{"formula": "one F atom on a free-standing h-BN sheet, one layer thick, with a 21.8° tilt boundary of pentagonal and heptagonal rings containing B–B bonds", "case": "at the saddle point for crossing the sheet, with one of the relaxed defect's two inequivalent sides defined as upper", "xc": "r2SCAN+rVV10", "remark": "bonds of the sheet break open", "wavenumber of the guest's highest vibration in the harmonic approximation (sheet immobilised) [cm-1]": 889, "2nd largest harmonic wavenumber from the guest-only partial Hessian (sheet frozen) [cm-1]": 550, "harmonic wavenumber of the guest with the sheet held still, 3rd highest mode, negative if imaginary [cm-1]": -193}
{"formula": "beta-Si3N4", "sg": "P63/m", "case": "Ge on Si's site next to Hf on Si's site, charge -1, spin 1/2, about C1 symmetry, nucleus: Si with 4 N at 1.68 to 1.78 Å, 2.89 Å from the atom with the most spin, the higher in isotropic coupling's size of 2 such", "xc": "DD-PBE0 on HSE06 geometries", "remark": "this charge is never the stable one", "Voronoi atomic spin population ρ [electrons]": 0.111}
{"formula": "reaction Hf(CH3OH)(MeCp)2N* → Hf(MeCp)2N* + CH3OH* on Hf/N-terminated HfN(100)", "xc": "rev-vdW-DF2", "remark": "this method puts whole depositions too far uphill; an adsorbate's ring lies on the surface, and has nearly left its metal", "reaction energy E_rxn, non-interacting separate adsorbates [eV]": -0.45}
{"formula": "the aqueous cleavage of the Si-N bond of Si(OPO(OH)2)(OH)2-NHSiH3 (a cluster model of nitride in phosphoric acid) by F⁻ with NH4⁺", "case": "3 further explicit waters, etchant at 1 mol/L, its parts already together, associative path", "xc": "ωB97M-V/SMD//B3LYP-D4", "remark": "this method missed its lab check", "relative Gibbs energy of the pre-reactive complex (25 °C, separated reactants as zero) [kJ mol⁻¹]": -28.1, "Gibbs free energy of the first transition state (Si-F bond formation) relative to the separated reactants at 25 °C [kJ mol⁻¹]": 9.1, "Gibbs free energy change for forming the intermediate adduct from the separated reactants at 25 °C [kJ mol⁻¹]": -49.7, "Gibbs free energy of TS2 (Si–N bond cleavage) relative to the separated reactants at 25 °C [kJ mol⁻¹]": -42.1, "Gibbs free energy of the product complex relative to the separated reactants at 25 °C [kJ mol⁻¹]": -53.8}
{"formula": "NiSi (nickel monosilicide)", "sg": "Pnma", "case": "vacancy-mediated Be diffusion, at a Si lattice site with a paired Si vacancy, cell axes ordered b < a < c, rich limits bounded by the pure elements or by spontaneously forming vacancies, no competing compounds included", "xc": "PBEsol on r2SCAN geometries", "remark": "the same calculation in r2SCAN missed its lab check; diffusion in real samples may be far faster", "Q with thermal equilibrium vacancies (Ni-rich limit) [eV]": 2.09, "Q with thermal equilibrium vacancies (Si-rich limit) [eV]": 3.27}
{"formula": "monoclinic HfO2", "sg": "P21/c", "case": "Os on Hf's site, charge -3, spin 1/2, about C1 symmetry, nucleus: O with 2 Hf at 2.02 to 2.13 Å and 1 Os at 2.09 Å, 2.09 Å from the atom with the most spin", "xc": "DFT-HSE06", "remark": "this charge is never the stable one", "¹⁷O A_iso [MHz]": 2.39, "A_dip(¹⁷O) (A∥ = A_iso + 2A_dip) [MHz]": -1.15, "¹⁷O quadrupole coupling constant [MHz]": -2.57, "η": 0.35, "Voronoi atomic spin population ρ [electrons]": 0.011, "p contribution to the site's PAW-sphere spin magnetisation [electrons]": 0.001}
{"formula": "reaction Co(iPr-dad)2* → Co(iPr-dad)* + iPr-dad* on Co/Si-terminated CoSi(100) precovered with 0.6 iPr-dad per nm²", "case": "1.56 nm² cell, iPr-dad: 1,4-diisopropyl-1,4-diazabutadiene", "xc": "optB88-vdW//rev-vdW-DF2", "remark": "the same calculation in rev-vdW-DF2 missed its lab check on clean surfaces' barriers; close to its periodic image, so may depend on the cell's size; a lower path may have been missed; any barrier to entering the layer is left out; only an estimate, as no saddle converged", "apparent activation energy relative to the gas-phase reactant [eV]": -0.37}
{"formula": "(Y, Mo) co-doped monoclinic Hf0.5Zr0.5O2 (P21/c) with 12.5% Y and 6.25% Mo on the cation sites", "case": "zero external stress, random alloy modelled by one Hf13Zr13Y4Mo2O64 SQS", "xc": "r2SCAN+rVV10", "mean BEC of Y [e]": 4.00, "mean BEC of Hf [e]": 5.25, "mean BEC of Zr [e]": 5.28, "mean BEC of Mo [e]": 6.36, "mean BEC of O [e]": -2.59}
{"formula": "O3 adsorbed on Ge(111), with one H on each top Ge atom", "case": "coverage 0.80 per nm², reacted: split into O (on Ge) and O2 (on Ge), 1 O-O bond opened", "xc": "RPBE-D3//r2SCAN+rVV10", "remark": "not checked against measurements; other products may be lower", "reactive adsorption energy relative to the gas-phase molecule (negative = exothermic) [eV]": -3.70}
{"formula": "WO3 (tungstia)", "sg": "P21/c", "case": "Ru substitutional on W", "xc": "DFT-HSE06", "remark": "less sure for a partly filled d or f shell; a charge may not be stable; a lower state may be missing; the host's gap is unsure", "transition level ε(3-/4-) measured down from the CBM [eV]": 0.21}
{"formula": "added Al atom in a-GeS2", "case": "total cell charge +3, mean over cells of the lowest-energy site", "xc": "DFT-r2SCAN", "remark": "this method missed its lab check; a learned potential made the glass; charge or spin leaves the guest in some cells; the guest binds to a flaw of the glass in some cells", "first-neighbour distance of the Al atom [Å]": 2.20}
{"formula": "hydrogen interstitial (H_i) in a-In-Sn-Zn-O with In:Sn:Zn = 4:1:1", "case": "mean over samples, E_F = E_c, versus ½H2", "xc": "DD-PBE0", "remark": "a learned potential made the glass; the activation energy is too high, to judge by measurements on In-Ga-Zn oxides", "sum of the lowest formation energy and the long-range migration barrier, charge +1 [eV]": 0.06}
{"formula": "amorphous In-Ga-Zn oxide (In:Ga:Zn = 3:2:1)", "case": "O atom (bonded to 1 In and 2 Ga; 3.49 Å from the defect) at an O vacancy holding one H (charge +1; as H on metal; the missing O was bonded to 1 In, 1 Ga and 1 Zn; nearest metals Ga at 1.8 Å, In at 2.1 Å, Zn at 2.3 Å, Ga at 3.1 Å and In at 3.7 Å)", "xc": "DFT-r2SCAN", "remark": "such values missed their lab check; a learned potential made the glass", "¹⁷O quadrupole coupling constant (C_Q) [MHz]": 3.70, "quadrupole asymmetry parameter η": 0.58}
{"formula": "amorphous SiO_x network with stoichiometry x = 1.5 (represented by Si44O66)", "case": "one Ar atom, at one cell's bottleneck, in a ring of 8 Si and 7 O atoms, centred 2.11 Å from the nearest atom of the undisturbed glass, closest contact Ar to O 2.58 Å", "xc": "r2SCAN+rVV10", "remark": "not checked against measurements; the glass is a bond-switching model", "activation energy of permeability (peak of the lowest-barrier path across the glass, gas-phase reference) [eV]": 1.14, "diffusion energy barrier ΔE_diff (top of the easiest pathway through the glass, with the lowest-energy site as zero) [eV]": 1.40, "permeation-barrier zero-point correction ΔE_ZPE [eV]": 0.03}
{"formula": "amorphous SiO2 with 4.1 × 10¹⁴ OH groups/cm²", "case": "reaction O-H* + O-GeMe3* → (O)2GeMe2* + CH4 (later ligand exchange; following O-H* + GeMe4 → O-GeMe3* + CH4; the grafted Ge is bonded to one O of the surface), cell area 1.45 nm²", "xc": "r2SCAN+rVV10", "remark": "one patch of a glass that a learned potential made", "TS bond length of the new H-C bond [Å]": 1.17, "TS bond length of the new Ge-O bond [Å]": 2.77, "saddle-point distance R(O···H) of the bond broken in the reaction [Å]": 1.66, "saddle-point distance R(Ge···C) of the bond broken in the reaction [Å]": 2.40}
{"formula": "reaction HCl* → Cl* + H* on Si-terminated PtSi(011) (axes b < a < c) precovered with 6.3 Cl per nm²", "case": "supercell area of 1.58 nm²", "xc": "optB88-vdW//rev-vdW-DF2", "remark": "the same calculation in rev-vdW-DF2 missed its lab check on clean surfaces' barriers; the surface itself rearranges", "reaction barrier measured from the adsorbed reactant [eV]": 0.71, "apparent activation energy relative to the gas-phase reactant [eV]": 0.50, "change in apparent activation energy relative to the clean surface, both measured from the gas phase [eV]": 0.61}
{"formula": "F-substituted 2H-WSe2 (P63/mmc, 1% of Se replaced, N_F = 3.2×10²⁰ cm⁻³)", "case": "bulk van der Waals crystal, ordered neutral dopants, lattice fixed at undoped-host r2SCAN+rVV10 values, m (Cs) site, without spin-orbit coupling", "xc": "LAK on r2SCAN+rVV10 geometries", "remark": "not checked against measurements; another form is close in energy, and other methods may prefer it", "spin magnetic moment per dopant atom [μ_B]": 1, "local spin moment m_F [μ_B]": 0.05, "magnetic moment μ_NN on the neighbors of F [μ_B]": 0.83}
{"formula": "V2N", "sg": "P-31m", "case": "Ti on V's site", "xc": "DFT-r2SCAN", "remark": "not checked against measurements", "solution energy of Ti relative to bulk Ti and bulk V [eV]": -0.58}
{"formula": "O dangling bond (backed by one Si) with added H near the interface of SiO2 on Si0.5Ge0.5(001) strained to Si", "case": "5.5 Å into the a-SiO2 from interface 1", "xc": "DFT-HSE06", "remark": "one site in one model", "total spin magnetic moment (q = 0) [μ_B]": 0.00}
{"formula": "amorphous In-Ga-Zn oxide (In:Ga:Zn = 2:1:2)", "case": "O atom (neighbours Zn at 1.88 Å (which has 4 O), Zn at 1.93 Å (3 O), In at 2.03 Å (5 O); 2.92 Å from the defect) at an O vacancy holding one H (charge -1; as H on metal; the missing O was bonded to 2 In and 2 Zn; nearest metals In at 2.0 Å, Zn at 2.0 Å, In at 2.1 Å, Zn at 2.3 Å and Ga at 3.4 Å)", "xc": "r2SCAN ΔSCF", "remark": "not checked against measurements; a learned potential made the glass; it may ionize in a larger cell; metals trap two of the electrons, and in HSE06 such forms are almost never as stable as charge +1; without the cell's charged background, about 0.2 eV higher per unit of positive charge", "O 1s core-level binding energy shift relative to the O average in the defect-free film [eV]": -0.74}
{"formula": "amorphous In-Ga-Zn-O (In:Ga:Zn = 2:1:3)", "case": "O atom (bonded to 1 In and 3 Zn; to 4 Zn without the defect; 2.79 Å from the defect) at interstitial H (charge -1; as H on metal; nearest metals Zn at 1.7 Å, Zn at 1.7 Å, Zn at 2.5 Å, Zn at 2.7 Å and In at 3.0 Å)", "xc": "HSE06 on r2SCAN geometries", "remark": "such values missed their lab check; a learned potential made the glass; usually not the lowest form at this charge; includes a lasting rearrangement of the glass", "¹⁷O quadrupole coupling constant (C_Q) [MHz]": 2.72}
{"formula": "single Re adatom on the Zn(0001) surface", "xc": "r2SCAN+rVV10", "remark": "functionals disagree on its spin", "nearest-neighbor Zn distance at the saddle point of the minimum-barrier hop [Å]": 2.52, "vertical distance above the clean surface's outermost atom at the saddle of the minimum-barrier hop [Å]": 1.89, "Bader charge at the saddle point of the lowest-barrier hop [e]": -0.21, "abs(μ_spin) on the adatom (Hirshfeld, easiest-hop saddle) [μ_B]": 3.39}
{"formula": "parallel bilayer of H-WTe2 midway between AbA BcB and AbA CaC stacking", "case": "sites labeled bottom to top, uppercase for anions and lowercase for cations", "xc": "rev-vdW-DF2", "remark": "not checked against measurements; sensitive to the choice of valence shells", "relative stacking energy (AbA BcB set to zero) [meV per unit cell]": 21.51, "interlayer distance between facing atomic planes [Å]": 3.607}
{"formula": "H loss from SiH2Cl2* to give SiHCl2* and H* on the Si-terminated (10-12) facet of NbSi2 already carrying 13.7 Si adatoms per nm²", "case": "supercell area of 1.53 nm²", "xc": "rev-vdW-DF2", "remark": "this method missed its lab check on clean surfaces' barriers; the layer has a lower arrangement that the search missed; the surface itself rearranges; it binds differently on the clean surface", "change in apparent activation energy relative to the clean surface, both measured from the gas phase [eV]": 1.06}